{"formula": "Pt2NiSn", "sg": "P4/mmm", "xc": "r2SCAN", "D(EF) with spin-orbit interaction [per eV per atom]": 0.25}
{"formula": "MgHfPdIn", "sg": "F4̄3m, cubic", "xc": "r2SCAN", "D(EF) with spin-orbit interaction [per eV per atom]": 0.38}
{"formula": "PtRh₂Te₂", "sg": "Ibam, orthorhombic", "xc": "r2SCAN", "D(EF) with spin-orbit interaction [per eV per atom]": 0.32}
{"formula": "La2BiAs", "sg": "P63/mmc", "xc": "r2SCAN+rVV10", "D(EF) with spin-orbit interaction [per eV per atom]": 0.20}